According to r2SCAN, an In atom (bonded to 5 O; 3.86 Å from the defect) at an O vacancy (charge 0; the missing O was bonded to 2 In and 1 Ga; nearest metals Ga at 1.7 Å, In at 2.0 Å, In at 2.5 Å, Zn at 2.9 Å and In at 3.0 Å) in InGaZnO₄ (amorphous, quench rate = 270 K/ps) (remark: not checked against measurements; a learned potential made the glass; with the core hole its sign may differ) has an initial-state chemical shift of the In 1s binding energy from its mean in the defect-free film of 0.06 eV and an initial-state ΔBE(In 1s) vs. the same atom without the defect of 0.07 eV.

According to ωB97M-V//ωB97X-D3(BJ), the gas-phase dissociation SiF2(OMe)⁺ → SiF(OMe) + F⁺ (remark: not checked against measurements) has a dissociation energy D_0 of 13.96 eV.

According to transition-state theory on rev-vdW-DF2//r2SCAN+rVV10, the reaction [C4H9S]* + Hf(NEtMe)4 → NEtMe* + [C4H9S]Hf(NEtMe)3 (Hf(NEtMe)4 = tetrakis(ethylmethylamido)hafnium) at a full inhibitor layer of butanethiol (bound by BuSH → C4H9S* + ½ H2; 5.7 per nm²), less one molecule per cell, on clean (0001) facet of Ru (1.57 nm² surface unit cell, gas-phase pressure of 10 Pa) (remark: not checked against measurements; from a constrained structure, not a true saddle; the final products' energy is unknown; with estimated vibrations) has a log10 of the net rate per site in s⁻¹ at 150 °C, ignoring competing reactions of -72.7, a log10 of the net rate per site in s⁻¹ at 250 °C, ignoring competing reactions of -60.1 and a log10 of the net rate per site in s⁻¹ at 350 °C, ignoring competing reactions of -51.6.

At the r2SCAN-D4//ωB97X-D3(BJ) level, the reactant complex of the gas-phase protolysis InCl3 + N2H4 → In(NH2NH)Cl2 + HCl (singlet) (remark: not checked against measurements) shows an enthalpy relative to the separated reactants at 298 K of -127.2 kJ mol⁻¹.

According to RPBE ΔSCF on r2SCAN+rVV10 geometries, an F atom (bonded to C, and to Ti of the surface; one of 2 alike) of intact adsorbed CF3COOH on pristine TiN (100) facet (areal coverage of 0.86 per square nanometer) (remark: its lab check passed, but had no case like this; at best metastable, as a reacted form is lower) has a F 1s BE (vs. EF, one-point calibration to experiment) of 688.91 eV.

According to B2GP-PLYP-D3(BJ)//ωB97X-D3(BJ), the electron-attachment-induced cleavage of vapor-phase GeOBr₂ into neutral GeBr₂ and the atomic oxygen anion (remark: not checked against measurements) has a 0 K thermochemical threshold energy of 2.06 eV.

According to r2SCAN, an O atom (bonded to 3 Ga; 2.81 Å from the defect) at an O vacancy (charge 0; the missing O was bonded to 3 Ga; nearest metals Ga at 1.4 Å, Ga at 1.5 Å, Ga at 2.3 Å, Ga at 3.2 Å and Ga at 3.6 Å) in Ga₂O₃ (amorphous) (remark: such values missed their lab check; a learned potential made the glass) has a ¹⁷O QCC (C_Q) of 5.49 MHz and a quadrupolar asymmetry parameter ηQ of 0.27.

At the HSE06 level, an O vacancy near the (112̄0)-oriented 4H-SiC/SiO₂ interface (layer: amorphous SiO₂, distance from interface 2: 4.7 Å, bonded atoms: 2 Si) (remark: one site in one model; a metastable level; this method missed its lab check) shows a defect level (+1/0) above EV of 4H-SiC of 0.06 eV, a +1/0 charge-transition level with respect to the 4H-SiC CBM, positive below it of 3.07 eV, a (+1/0) charge transition level above the a-SiO₂ VBM of 2.27 eV and a thermodynamic transition level (+1/0), energy below the conduction band minimum of amorphous SiO₂ of 5.20 eV.

At the LDA level, Mg-doped tetragonal (P42/nmc) Hf₀.₅Zr₀.₅O₂ with Mg on 6.25% of cation sites and compensating vacancies on 3.12% of O sites (on a (111) polar-phase template at 0% epitaxial strain, in its own energetically favored orientation, one Hf₁₅Zr₁₅Mg₂O₆₂ quasirandom configuration) (remark: not checked against measurements; the tetragonal cell is distorted, and is tetragonal only on average) shows an average ion-clamped dielectric constant ε∞ of 5.21.

According to r2SCAN, the recoil ejection of F from the surface of Si(100)-2×1 passivated with one OH/H pair per dimer, OH aligned along one side of the row, after OH-to-F exchange at 3.4 nm⁻² (outermost F atom with 1 F-Si bond to the surface, recoil along the outward surface normal, 1.18 nm² cell, 0 K) (remark: Bader's method divides the host's own bonds unreliably) has an average net atomic charge (Bader) per Si atom bonded to it before the recoil is applied of 0.78 e.

At the RPBE//rev-vdW-DF2 level, the surface step AlH(N(CH₃)₃)* → AlH* + N(CH₃)₃* on the Al/Ir-terminated IrAl(110) surface (remark: this method puts whole depositions too far uphill; a bond is so stretched that an adsorbate may be little more than its pieces) shows a ΔEr (each adsorbed species calculated separately) of 0.42 eV.

At the RPBE//rev-vdW-DF2 level, SiH₃SiH₂ adsorbed on the Si-terminated (101̄1) surface of hexagonal MoSi₂ (remark: the same calculation in rev-vdW-DF2 missed its lab check; a bond is so stretched that an adsorbate may be little more than its pieces; some starts fell apart, so it may be short-lived) shows a formation energy with SiH₄(g) and H₂(g) as reference states of -0.03 eV.

According to CCSD(T)//ωB97X-D3(BJ), the electron-attachment-induced cleavage of vapor-phase NbO₂ into neutral NbO and the atomic oxygen anion (remark: not checked against measurements; some of this molecule's thresholds have a large triples correction) has a 0 K thermochemical threshold energy of 5.25 eV.

At the r2SCAN+rVV10 level, epitaxial Ru strained to the in-plane lattice of Ta(100) (remark: this method missed its lab check on wetting) shows a film growth energy per atom for ML 1 with unstrained bulk metal as the reference (negative sign = wetting) of -0.86 eV, an energy per atom to add ML 2, referenced to strain-free bulk metal of 0.96 eV, an energy per atom to add ML 3, referenced to strain-free bulk metal of 0.44 eV, an excess surface energy of the monolayer-covered substrate over the bare substrate, bulk-metal reference of -1.27 J/m², a binding energy per atom of the first monolayer relative to free atoms (positive = bound) of 7.53 eV and an energy of the substrate-capped first monolayer relative to the uncapped overlayer, per film atom of 0.47 eV.

According to HSE06, a P-for-Si substitution in orthorhombic disilicon dinitride oxide (Cmc2₁) (charge -2, spin 1/2, about C1 symmetry, nucleus: N with 2 Si at 1.63 Å, 2.68 Å from the atom with the most spin) (remark: this charge is never the stable one) has a local p-channel spin population (PAW-sphere projection) of 0.050 electrons.

At the HSE06 level, F in an interstitial position in low quartz (silica) shows a dNN(F–Si) at q = 0 of 1.61 Å and a dNN(F–Si) at q = -1 of 1.72 Å.

According to transition-state theory on RPBE//r2SCAN+rVV10, the etch step (*N)2(*NH)SiF + HF(g) → (*N)2SiF2···*NH2 (HF adding across the Si-N back bond (to *NH); biaxially strained by -4%) on β-Si₃N₄(0001) surface with 6.0 NH₂ groups and 6.0 NH groups per nm² (cell area 1.38 nm²) (remark: r2SCAN+rVV10 missed its lab check on barriers; a lower path may exist) has a log10 reaction rate (s⁻¹ per free site, from gas, 1 Torr, 25 °C) of -23.1, a log10 reaction rate (s⁻¹ per free site, from gas, 1 Torr, 250 °C) of -12.2, a log10 reaction rate (s⁻¹ per free site, from gas, 1 Torr, 600 °C) of -6.4, a common logarithm of the rate coefficient in s⁻¹ for crossing the barrier from the adsorbed state at 25 °C of -16.4 and a common logarithm of the rate coefficient in s⁻¹ for crossing the barrier from the adsorbed state at 250 °C of -4.3.

At the r2SCAN+rVV10 level, the reaction OH* → O* + H* (decomposition of an adsorbed fragment; the group's H moves to a surface N atom that is three or more bonds from its site, and its O atom bonds to a surface Ga atom that is two bonds from its site) at two bonded surface atoms (Ga-OH and N-H) on otherwise clean GaN(11-20) (1.14 nm² cell) shows a change in the slab's outward dipole per supercell on going from the initial surface to the saddle point of 0.00 e Å and a change in the cell's outward dipole (with the products adsorbed, from the surface before the step) of 0.04 e Å.

At the CCSD(T)//ωB97X-D3(BJ) level, the gas-phase dissociation ZrMe → Zr + CH3 (remark: not checked against measurements; a ground state's spin is unsure; spin-contaminated; an atom's spin-orbit lowering may be too small) shows a BDE(0 K) of 2.57 eV.

According to r2SCAN-D4//ωB97X-D3(BJ), the metathesis reaction MoBr₄ + BH₃ → MoHBr₃ + BH₂Br in the gas phase (remark: not checked against measurements) has an enthalpy change of the reaction at 298 K of 32.5 kJ mol⁻¹.

At the r2SCAN-D4//ωB97X-D3(BJ) level, the electron-attachment-induced fragmentation of vapor-phase WOF into WO⁻ and neutral F (remark: not checked against measurements) shows a 0 K thermochemical threshold energy of 5.16 eV.

At the ωB97X-D3(BJ) level, the transition state for the gas-phase protolysis reaction MoCl₅ + CH₃OH → Mo(CH₃O)Cl₄ + HCl (doublet pathway) shows a d(H–Cl) of the forming bond of 1.45 Å and a BO_Mayer(H–Cl) of the forming bond of 0.64.

At the r2SCAN level, the Σ9(552)/(1̄1̄2)[11̄0] asymmetric tilt grain boundary of fcc copper (remark: may depend on the cell's size) shows a r_max of interstitial sites (site centre to nearest nucleus) of 2.07 Å.

According to RPBE//r2SCAN+rVV10, the reaction Zr* + F* + Sn(acac)2(g) → Zr(acac)* + SnF(acac)(g) at a top Zr atom (originally bonded to 6 F) on β-ZrF4(-111) (1.80 nm² cell) (remark: not checked against measurements) has an energy of reaction for ligand uptake of -0.30 eV.

At the DD-PBE0 on HSE06 geometries level, an O self-interstitial adjacent to a C-for-Al substitution in corundum (alumina) (charge +2, spin 1/2, about C1 symmetry, nucleus: Al with 6 O at 1.85 to 1.99 Å, 1.86 Å from the atom with the most spin) shows a ²⁷Al quadrupolar coupling constant of 2.76 MHz and an atomic spin population (Voronoi partitioning) of -0.003 electrons.

According to HSE06, an O vacancy holding two H in amorphous In-Ga-Zn oxide (In:Ga:Zn = 3:1:2) (site mean) (remark: a learned potential made the glass; not checked against measurements; in r2SCAN it would probably ionise first at some sites) has a lowest barrier for a single H hop between metal atoms, charge state 0 of 0.71 eV.

At the CCSD(T)//ωB97X-D3(BJ) level, the gas-phase dissociative ionization e⁻ + CHCl=CHCl → CHClCCl⁺ + H + 2 e⁻ (parent molecule: (Z)-1,2-dichloroethylene) shows a 0 K thermochemical threshold energy of 13.37 eV.

According to r2SCAN, Al segregated at the Σ5 (310)[001] symmetric tilt grain boundary in fcc Rh (0.91 nm² per solute atom) (remark: this method missed its lab check) has an energy change on moving the solute from a substitutional site in bulk Rh to the most stable segregation site of -0.15 eV.

According to harmonic transition-state theory on r2SCAN+rVV10//rev-vdW-DF2, the reaction Ir(Me-amd)(CO)2* → Ir(Me-amd)(CO)* + CO* on Ir(111) (Me-amd: N,N'-dimethylacetamidinate) (remark: the same calculation in rev-vdW-DF2 missed its lab check on barriers) has a log10 of the forward rate coefficient in s⁻¹ at 200 °C of 10.0, a log10 of the forward rate coefficient in s⁻¹ at 300 °C of 9.9, a log10 of the forward rate coefficient in s⁻¹ at 400 °C of 9.8, a log10 kb (s⁻¹ per site, unit coverages) at 300 °C of 7.5 and a log10 of the reaction probability per incident gas molecule at 300 °C of 0.0.

According to r2SCAN on r2SCAN+rVV10 geometries, reacted RuCp2 (split into C10H9Ru (on Al and Ru) and H (on Ru)) on pristine RuAl (110) facet (areal coverage of 1.00 per square nanometer) (remark: other products may be lower) has a work function after adsorption of 3.44 eV.

According to ωB97M-V/SMD//B3LYP-D4 with no outer waters, the aqueous [VO₂(C₃H₂O₄)(H₂O)]⁻ ion (distorted trigonal bipyramidal, singlet, ligand bound by 2 carboxyl O; ligand, in any protonation state: malonate) has a q_IAO(V) of 1.42 e, an intrinsic atomic orbital charge on the malonate ligand of -1.32 e, a net charge of the inner-sphere water molecule in the intrinsic atomic orbital basis of 0.18 e, a mean IAO partial charge per oxo oxygen of -0.64 e and a net atomic charge of the most positive H from IAO population analysis of 0.442 e.

At the optB88-vdW//rev-vdW-DF2 level, dissociation of adsorbed Si₂H₆ into SiH₃SiH₂* and H* on Si-terminated t-WSi₂(112) (tetragonal) (remark: not checked against measurements) shows a ΔEr (each adsorbed species calculated separately) of -1.22 eV.